Simulation summary

monoclinic hafnium oxide, nearest-neighbor H_i–Mg_Hf pair, charge 0, spin 1/2, about C1 symmetry, nucleus: O with 3 Hf at 2.08 to 2.15 Å and 1 O at 2.34 Å, 2.34 Å from the atom with the most spin; HSE06 (remark: this charge is never the stable one); ¹⁷O A-tensor eigenvalue of smallest magnitude: -1.31 MHz; ¹⁷O A-tensor eigenvalue of intermediate magnitude: -2.13 MHz; ¹⁷O principal hyperfine coupling constant (largest in magnitude): -119 MHz; core contribution to the ¹⁷O Fermi contact term: 33.2 MHz
monoclinic IGZO (InGaZnO4) in P2/m, nearest-neighbor H_i–V_Ga pair, Ga and Zn ordered in rows, charge -1, spin 1/2, about C1 symmetry, nucleus: O with 2 Ga at 1.89 to 2.18 Å and 2 Zn at 1.98 to 1.99 Å, 2.55 Å from the atom with the most spin; HSE06 (remark: this charge is never the stable one); ¹⁷O A-tensor eigenvalue of smallest magnitude: -8.39 MHz; ¹⁷O A-tensor eigenvalue of intermediate magnitude: -8.52 MHz; ¹⁷O principal hyperfine coupling constant (largest in magnitude): -55.2 MHz; core contribution to the ¹⁷O Fermi contact term: 12.9 MHz
alpha-quartz SiO2 in P3221, interstitial Au, charge 0, spin 1/2, about C1 symmetry, nucleus: O with 2 Si at 1.62 to 1.63 Å, 2.65 Å from the atom with the most spin; HSE06 (remark: this charge is never the stable one); ¹⁷O A-tensor eigenvalue of smallest magnitude: -15.2 MHz; ¹⁷O A-tensor eigenvalue of intermediate magnitude: -15.3 MHz; ¹⁷O principal hyperfine coupling constant (largest in magnitude): -21.9 MHz; core contribution to the ¹⁷O Fermi contact term: 1.39 MHz
alpha-alumina in R-3c, Zn_Al defect, charge +1, spin 1, about C3 symmetry, nucleus: O with 3 Al at 1.85 to 1.96 Å and 1 Zn at 1.93 Å, 2.71 Å from the atom with the most spin, mean of 3 alike; HSE06; ¹⁷O A-tensor eigenvalue of smallest magnitude: 3.67 MHz; ¹⁷O A-tensor eigenvalue of intermediate magnitude: 3.85 MHz; ¹⁷O principal hyperfine coupling constant (largest in magnitude): -36.3 MHz; core contribution to the ¹⁷O Fermi contact term: 11.0 MHz
zinc oxide (ZnO), nearest-neighbor F_O–Cu_Zn pair, charge +1, spin 1/2, about Cs symmetry, nucleus: O with 1 Cu at 1.87 Å and 3 Zn at 1.97 to 2.01 Å, 1.87 Å from the atom with the most spin, mean of 2 alike; HSE06; ¹⁷O A-tensor eigenvalue of smallest magnitude: -2.05 MHz; ¹⁷O A-tensor eigenvalue of intermediate magnitude: -2.56 MHz; ¹⁷O principal hyperfine coupling constant (largest in magnitude): -37.0 MHz; core contribution to the ¹⁷O Fermi contact term: 9.06 MHz
rutile TiO2 in P42/mnm, interstitial H next to interstitial H, charge +1, spin 1/2, about C1 symmetry, nucleus: O with 3 Ti at 1.89 to 2.04 Å and 1 H at 2.01 Å, 2.04 Å from the atom with the most spin; HSE06 (remark: this charge is never the stable one); ¹⁷O A-tensor eigenvalue of smallest magnitude: 0.31 MHz; ¹⁷O A-tensor eigenvalue of intermediate magnitude: 7.50 MHz; ¹⁷O principal hyperfine coupling constant (largest in magnitude): 9.73 MHz; core contribution to the ¹⁷O Fermi contact term: -1.21 MHz
tetragonal hafnium silicate (HfSiO4) in I41/amd, nearest-neighbor H_i–N_O pair, charge -1, spin 1/2, about C1 symmetry, nucleus: O with 1 Si at 1.61 Å and 2 Hf at 2.21 Å, 2.21 Å from the atom with the most spin; HSE06 (remark: this charge is never the stable one); ¹⁷O A-tensor eigenvalue of smallest magnitude: 3.26 MHz; ¹⁷O A-tensor eigenvalue of intermediate magnitude: 7.83 MHz; ¹⁷O principal hyperfine coupling constant (largest in magnitude): 8.36 MHz; core contribution to the ¹⁷O Fermi contact term: 0.12 MHz
β-Ga2O3 in C2/m, F on O's site next to N on O's site, charge +1, spin 1/2, on the O site with 3 Ga at a mean 1.91 Å and the O site with 3 Ga at a mean 1.87 Å, about C1 symmetry, nucleus: O with 3 Ga at 1.84 to 1.97 Å, 2.69 Å from the atom with the most spin; HSE06; ¹⁷O A-tensor eigenvalue of smallest magnitude: -10.8 MHz; ¹⁷O A-tensor eigenvalue of intermediate magnitude: -10.8 MHz; ¹⁷O principal hyperfine coupling constant (largest in magnitude): -37.6 MHz; core contribution to the ¹⁷O Fermi contact term: 7.27 MHz